Computed values

compound  theory  remark  adsorption energy relative to the free atom (negative = bound) [eV]
lone W atom adsorbed on Cu(111) with both in-plane lattice constants expanded by 1.5%  r2SCAN+rVV10  this method missed its lab check on metal adatoms  -3.171